First-principles data

Formula & System & Method & Remark & Site-projected moment of Ag (Hirshfeld scheme) [Bohr magnetons] & Total spin moment of the cell [Bohr magnetons] \\
\hline
one Ag atom on free-standing nanoporous graphene with a pore made by removing one carbon hexagon, its 6 rim atoms replaced by O & at the transition state for passing through & r2SCAN+rVV10 & the spin state depends on the k-mesh & 0.40 & 0.72 \\